Computed values

According to r2SCAN+D3(BJ)-ATM, a (100)-oriented Ag3 Cu1 In1 surface in Pnma (13.9 Å film) has a work function of 4.25 eV.